InGa2AlP4 (Pm) by DFT-r2SCAN -> average distance from Ga to its 4 nearest neighbors 2.390 Å
triclinic Ag2 Ga1 In1 Se3 Te1 (P1) by DFT-HSE06 -> average distance from Ga to its 4 nearest neighbors 2.481 Å